Within PBEsol, the (11-20) surface of Co2AgCu (R3m) (6.5 Å film) is found to have a net magnetization of 0.87 μB/atom.
The (100) face of tetragonal EuHBr (P4/nmm) (6.1 Å slab) was studied in HISS, where its net magnetization equals 2.33 μB/atom.